First-principles data

Calculations on Cl1 Mg6 S5 Se6 Zn6 (Cm) (large pair separation) with r²SCAN+D3(BJ)-ATM (remark: doubtful) yield an E_int of the pair (< 0 for attraction) of 0.190 eV.
Calculations on P1 Si7 (R-3m) (near configuration) with rSCAN (remark: doubtful: it includes the strain energy of another functional's geometry) yield an E_int of the pair (< 0 for attraction) of 0.013 eV.